Computed values

Ba2IrAgN [P4/mmm], neutral N vacancy, 30-atom cell, from the pure elements
functional: optB88-vdW
remark: doubtful: it includes the strain energy of another functional's geometry
energy of formation: 3.95 eV

SnSi$_3$CGe$_3$ [Pm], $\mathrm{P_{Ge}}$ center (site 3 of 6), 1 of 12 replaced
functional: r²SCAN
D(E) averaged from about 0.4 eV below to about 0.4 eV above E$_F$: 0.099 states/eV per atom

AgSbGa$_2$S$_5$, $\mathrm{Ru_{Sb}}$ center in a sheet, 1 of 4 replaced
functional: GGA-PBEsol
ΔE$_{sub}$: -0.47 eV

CrWCN [P3m1], $\mathrm{S_{N}}$ center, 1 of 9 replaced
functional: r²SCAN
cell length a: 2.840 Å
lattice parameter c: 5.444 Å
average distance from the impurity site to the 6 nearest atoms: 2.249 Å
atomic volume change ΔΩ/Ω$_0$: 2.495 %